RPBE//rev-vdW-DF2 gives the reaction HCOOH* → HCO* + OH* on Ru(0001) precovered with 1.3 dmpd per nm² (1.59 nm² cell, dmpd: 2,4-dimethylpentadienyl) (remark: the clean surface's cell may differ in width) an energy of the transition state less that on the clean surface, both relative to the gas of 0.11 eV.